Calculated properties

the Σ3 (111) symmetric tilt grain boundary about the [1$\bar{1}$0] axis in CsCl-type NiAl, with Ti substituting for Ni (solute coverage 1.76 atoms/nm²) was studied in r2SCAN + Landauer transport (remark: this method missed its lab check on pure metals' clean boundaries; may not be converged), where its solute contribution to the specific grain boundary resistance equals 0.564 fΩ m², its ASR (area-specific resistance) equals 1.26 fΩ m², its average electron reflection coefficient equals 57.7 % and its Landauer conductance divided by cross-sectional area equals 0.4567 ×10¹⁵ S/m².
the transition state in the aqueous cleavage of the Si-H bond of Si-H at a corner of a ten-atom cage cut from silicon and capped with H, as on a (111) face (a cluster model of silicon) by acid hydrolysis with H3O⁺ (3 further explicit waters, etchant at 1 mol/L, direct path with no adduct; at this point: Si-O forms, Si-H breaks and 2 H transfers) was studied in ωB97M-V/SMD//B3LYP-D4, where its WBI(Si–H_leaving) equals 0.39, its IAO atomic charge at the Si centre equals 0.46 e, its IAO charge q(H) of the leaving atom equals -0.27 e and its Wiberg bond order of the Si–O bond being formed equals 0.51.
Within LAK on r2SCAN geometries, a Zn atom (bonded to 4 O; to 5 O without the defect; 2.34 Å from the defect) at an O vacancy holding one H (charge +1; as H on metal; the missing O was bonded to 2 In and 2 Zn; nearest metals Zn at 2.0 Å, In at 2.2 Å, Zn at 2.3 Å, In at 2.4 Å and In at 2.8 Å) in amorphous In-Zn-O with In:Zn = 1:5 (remark: such values missed their lab check; a learned potential made the glass) is found to have a ⁶⁷Zn quadrupole coupling constant (C_Q) of 16.2 MHz.
palladium substituting for a single silicon atom 0.6 Å beneath the nickel-terminated (100) surface of delta-Ni$_{2}$Si (unit cell with b < a < c) was studied in rev-vdW-DF2 (remark: this method missed its lab check on pure metals), where its segregation energy relative to the equivalent site 3.5 Å below the surface (negative if this site is favored) equals 0.00 eV.